Calculated properties

When the oxidative addition Ru(CH$_{2}$CHCH$_{2}$)$_{2}$(g) + N$_{2}$H$_{4}$(g) → Ru(CH$_{2}$CHCH$_{2}$)$_{2}$(NH$_{2}$)$_{2}$(g) is calculated with transition-state theory with Eckart tunneling on r²SCAN-D4//ωB97X-D3(BJ) (remark: the same calculation in ωB97M-V missed its lab check on rates; spin-contaminated; may be far slower at low pressure), the log10 of the rate constant in cm³ molecule⁻¹ s⁻¹ (100 °C, high-pressure limit) is -12.5, the log10 of the rate constant in cm³ molecule⁻¹ s⁻¹ (200 °C, high-pressure limit) is -13.0, the log10 of the rate constant in cm³ molecule⁻¹ s⁻¹ (300 °C, high-pressure limit) is -13.2 and the log10 of the rate constant in cm³ molecule⁻¹ s⁻¹ (400 °C, high-pressure limit) is -13.4.
We ran DD-PBE0 on HSE06 geometries on the complex formed by an arsenic-on-nitrogen substitution and a manganese-on-gallium substitution ($\mathrm{As_{N}}$–$\mathrm{Mn_{Ga}}$) in wurtzite gallium mononitride (charge +2, spin 1, about C3v symmetry, nucleus: Mn with 3 N at 1.80 to 1.81 Å and 1 As at 2.23 Å, part of the defect and with the most spin) and found that its net spin on the atom (in its Voronoi cell) is 2.281 electrons.
When the Cu-N pair (Cu on Rh's site and interstitial N) in Rh (Fm-3m) (108-site supercell, 4.26 Å apart, sharing 1 host neighbour, N beside 6 Rh) is calculated with r²SCAN, the shortest N-Rh distance is 2.00 Å.
We ran DD-PBE0 on HSE06 geometries on the complex formed by a carbon-on-boron substitution and nitrogen on the boron site ($\mathrm{C_{B}}$–$\mathrm{N_{B}}$) in hexagonal boron nitride (at the measured lattice, charge 0, spin 1/2, about C1 symmetry, nucleus: B with 3 N at 1.43 to 1.44 Å, 2.42 Å from the atom with the most spin, the higher in isotropic coupling's size of 2 such) and found that its isotropic ¹¹B hyperfine coupling a is 17.2 MHz, its axial ¹¹B hyperfine coupling b (A∥ = a + 2b) is 2.77 MHz, its quadrupole coupling eQVzz/h of ¹¹B is 3.64 MHz and its net spin on the atom (in its Voronoi cell) is 0.017 electrons.
When the transition state of the gas-phase ligand exchange Ti(N(CH3)2)3Cp + AlCl3 → Ti(N(CH3)2)2CpCl + Al(N(CH3)2)Cl2 (on the S = 0 spin surface) is calculated with ωB97X-D3(BJ), the magnitude of the imaginary frequency is 60 cm-1 and the total Hirshfeld charge on the first reactant's atoms is 0.20 e.
When CH3OH adsorbed on Ru(10-15) precovered with 1.8 (Cp) per nm² (1.69 nm² cell) is calculated with RPBE//rev-vdW-DF2 (remark: the same calculation in rev-vdW-DF2 missed its lab check on clean surfaces), the adsorption energy (negative if bound) is -0.15 eV.
We ran PBEsol ΔSCF on r²SCAN+rVV10 geometries on a C atom (bonded to O and Mo; C-O 1.21 Å, C-Mo 1.95 Å; one of 2 alike) of intact adsorbed Mo(CO)6 on pristine AlN(10$\bar{1}$0) (adsorption density 1.08 nm⁻²) (remark: not checked against measurements; a bond of the surface opens) and found that its core-level C 1s binding-energy shift (relative to C bonded to O and Mo in gaseous hexacarbonylmolybdenum) is -2.66 eV.
We ran PBEsol on C at the coincidence interface of Ir(111) with N-terminated WC-type TaN(0001) (one solute atom per 1.02 nm², matched at 16:13 surface cells, rotated by 13.9°, TaN strained by 2.7% and 2.7%) (remark: not checked against measurements; an idealized interface, with no sites tried inside the TaN) and found that its segregation energy from an interstitial site in bulk Ir (negative if bound) (most stable site) is -1.65 eV.
We ran LAK on r²SCAN geometries on a Zn atom (bonded to 4 O; 3.89 Å from the defect) at an O vacancy (charge 0; the missing O was bonded to 1 In, 1 Ga and 1 Zn; nearest metals Ga at 1.6 Å, Zn at 1.8 Å, In at 2.5 Å, Zn at 3.2 Å and Ga at 3.3 Å) in amorphous In-Ga-Zn-O (In:Ga:Zn = 1:2:1) (remark: such values missed their lab check; a learned potential made the glass) and found that its quadrupole coupling C_Q of ⁶⁷Zn is 24.4 MHz.
We ran (RPA+rSE)@PBEsol//r²SCAN+rVV10 on the reaction HF(g) → HF(surface, split or whole) on restructured clean m-ZrO$_{2}$(001) after adsorption of 0.9 HF molecules per nm² (surface unit cell of 1.07 nm²) (remark: not checked against measurements; rSE may overbind here) and found that its mean reaction energy (from zero up to this coverage) is -2.69 eV.
When an orthorhombic (Pca2_1) Hf$_{0.5}$Zr$_{0.5}$O$_{2}$(001) ferroelectric capacitor with Ti-terminated TiN(111) electrodes at zero bias (8 cation planes thick, ordered alloy, rock-salt TiN strained to fit the film, abrupt single-domain model, polarization counted from cubic fluorite, with Zr in place of all the outermost cations at its top interface, at the top electrode) is calculated with TASK on r²SCAN+rVV10 geometries (remark: the same calculation in r2SCAN+rVV10 missed its lab check; electrons in the film probably pin an interface's barrier; includes any change in the interface's bonding), the change in the electron barrier on polarization switching (pointing away from the electrode minus toward it) is 0.80 eV.
We ran r²SCAN+rVV10 on a single Y adatom on Ir(111) (remark: this method missed its lab check on metal adatoms) and found that its adsorption energy from the free atom (negative if bound) is -6.941 eV.
We ran PBEsol on randomly distributed substitutional In on Al sites in nickel monoaluminide (Pm$\bar{3}$m) (defect-to-lattice-site ratio 6.1:100, corresponding to 12% of the aluminum positions) and found that its typical distance from In to the nearest In is 3.67 Å, its typical distance from In to the nearest Al is 2.89 Å, its typical distance from In to the nearest Ni is 2.56 Å, its typical distance from Al to the nearest Al is 2.85 Å, its typical distance from Al to the nearest Ni is 2.44 Å and its typical distance from Ni to the nearest Ni is 2.79 Å.
We ran RPBE//r²SCAN+rVV10 on the ligand transfer O* + BBr3 → O-BBr2* + Br*, which hands Br to a top Hf atom (originally bonded to 6 O) on m-HfO$_{2}$($\bar{1}$11), clean surface (surface unit cell of 1.31 nm²) (remark: not checked against measurements; a higher saddle may lie on the way) and found that its activation barrier (from the adsorbed state) is 0.25 eV.
When gaseous Mn(OH)(Me-amd)⁻ (quintet, anion of: (N,N'-dimethylacetamidinato)(hydroxo)manganese) is calculated with ωB97M-V//ωB97X-D3(BJ) (remark: spin-contaminated), the electronic energy of the septet relative to the quintet is 0.31 eV.
When an As vacancy near the Al$_{2}$O$_{3}$/GaAs(001) interface with As termination (interface 1, upper (001) surface of GaAs, As-terminated, adjoining Al$_{2}$O$_{3}$: site 0.7 Å within GaAs, bonded to 2 Al + 2 Ga) is calculated with r²SCAN (remark: one site in one model; one charge is only metastable; the defect moves or rebonds away from this site; includes a wider rearrangement of the stack; the same calculation in HSE06 missed its lab check), the transition level above valence band of GaAs (+1/0) is -0.22 eV.